Computed values

Compound  Symmetry  System  Method  WF [eV]
Mg₃Rh₂NiIn₃  P6̄2m, hexagonal  (101̄0) face, 13.1 Å thick film  GAM  3.98
AlB2-type MgB₂  P6/mmm, hexagonal  (101̄1) face, 8.5 Å thick film  optB86b-vdW  3.68
UAs  Pm3̄m, cubic  (110) face, 9.8 Å thick film  r2SCAN  3.70
BaSi2  P4332  (001) surface, 11.7 Å film  r2SCAN  3.00